Crystal  Symmetry  Case  Theory  Remark  γ_surf [J/m2]
CoKRb₂H₆(110) surface  Fm-3m, No. 225  5.9 Å thick film  PET-OMat-S+D3(BJ) (machine-learned potential)  -  0.44
Pt₅W(100) surface  Cmmm, No. 65  7.8 Å thick film  WC  doubtful: it includes the strain energy of another functional's geometry  2.64
PdMgF₄(010) surface  Cmmm, No. 65  13.3 Å thick film  GGA-PBEsol  -  0.17
In₅NiPd₆(001) surface  Immm, No. 71  19.4 Å thick film  GGA-PBEsol  -  0.93
NiScMg(001) surface  Cmcm, No. 63  3.8 Å thick film  GGA-PBEsol  -  1.36
CuPd₄(110) surface  I4/mmm, No. 139  7.7 Å thick film  PET-OMat-S (machine-learned potential)  -  1.52
potassium carbodiimide (K₂CN₂)  C2/m, No. 12  (100) surface plane, 5.4 Å thick film  GGA-PBEsol  -  0.24
In2AlPAs2  I-4m2  (100) surface, 8.3 Å film  HSE  -  0.65
GaPdBa(110) surface  P2₁3, No. 198  9.6 Å thick film  r²SCAN  -  0.68
CeRuAsO  P4/nmm  (101) surface, 10.8 Å film  GGA-PBEsol  -  1.65
AgMgBa(100) surface  I4/mmm, No. 139  4.7 Å thick film  LDA  doubtful: it includes the strain energy of another functional's geometry  0.66
TlOsO₃(11-20) surface  R-3, No. 148  8.2 Å thick film  r²SCAN  doubtful: it includes the strain energy of another functional's geometry  0.52
KTaO3  R-3  (10-11) surface, 13.6 Å film  optB86b-vdW  doubtful: it includes the strain energy of another functional's geometry  0.70
In₄CuAg₂(110) surface  C2/m, No. 12  12.2 Å thick film  HSE12s  doubtful: it includes the strain energy of another functional's geometry  0.75
strontium pyrotantalate (Sr₂Ta₂O₇)  C2/m, No. 12  (110) surface plane, 16.7 Å thick film  HSE  -  0.56
ordered Ta₂Ge₀.₅Si₀.₅(101) surface  P4/mcc, No. 124  3.9 Å thick film  BEEF-vdW  doubtful: it includes the strain energy of another functional's geometry  2.31